When the transition state for diffusion of C into the Si-terminated tetragonal WSi2(112) surface (1.2 C atoms/nm², between its most stable site on the surface and that up to 2.15 Å deep) is calculated with rev-vdW-DF2, the largest displacement of a host atom is 1.39 Å and the strain energy of the host lattice is 2.09 eV.

We ran rev-vdW-DF2 on the transition-state structure for N diffusing into the Mo(111) slab (1.9 N atoms/nm², between its most stable site on the surface and that up to 2.15 Å deep) and found that its largest displacement of a host atom is 0.45 Å and its strain energy of the host lattice is 1.52 eV.

We ran rev-vdW-DF2 on subsurface O interstitial in Cu(100) (1.7 O atoms/nm², most stable site up to 2.15 Å deep) and found that its largest displacement of a host atom is 0.46 Å and its strain energy of the host lattice is 0.92 eV.

When subsurface C interstitial in Pd(111) (1.7 C atoms/nm², most stable site up to 2.15 Å deep) is calculated with rev-vdW-DF2, the largest displacement of a host atom is 0.19 Å and the strain energy of the host lattice is 0.24 eV.